Compound	System	Method	Remark	Result
fluorinated (-111) face of monoclinic-phase HfO2 carrying 18.3 fluorine atoms per square nanometer	surface F atom (bonded to Hf; 0.5 Å below the adsorbate-free surface's top heavy atom) beside intact adsorbed MeOH, coverage 0.76 per nm²	r²SCAN+rVV10	the surface is metastable, as it has a lower form; a bond of the surface opens	r(F-Hf) 1.91 angstrom
gaseous hafnium tetrafluoride (HfF4)	F atom (bonded to Hf; one of 4 alike), isolated molecule	r²SCAN+rVV10	-	r(F-Hf) 1.89 angstrom
hydroxylated α-Al2O3(0001), with 15.3 bridging OH per nm²	F atom (bonded to Hf; accepting an H bond from O; one of 3 alike) of intact adsorbed HfF4, coverage 0.73 per nm²	r²SCAN+rVV10	-	r(F-Hf) 1.97 angstrom; r(H···A) as hydrogen-bond acceptor from O–H 1.74 angstrom; z − z(top heavy atom of the adsorbate-free surface) 2.1 angstrom